First-principles data

- CoPd [Pmma, orthorhombic], P = 20 GPa: DFT (PBEsol) bulk elastic modulus 308 GPa
- TeAsBr [P21/m]: rev-vdW-DF2 bulk elastic modulus 24 GPa